Calculated properties

formula & case & functional & remark & ¹⁷O NMR quadrupolar coupling parameter C_Q [MHz] \\
\hline
InGaZnO$_{4}$ (amorphous, low density, 5.53 g/cm³) & O atom (bonded to 1 In, 1 Ga and 1 Zn; 3.93 Å from the defect) at an O vacancy holding one H (charge -1; as H on metal; the missing O was bonded to 1 In, 1 Ga and 2 Zn; nearest metals Zn at 1.9 Å, Ga at 1.9 Å, In at 2.3 Å, Zn at 2.4 Å and Ga at 3.5 Å) & LAK on r2SCAN geometries & such values missed their lab check; a learned potential made the glass; it may ionize in a larger cell; metals trap two of the electrons, and in HSE06 such forms are almost never as stable as charge +1; the sign means little, as η is near 1 & -3.44 \\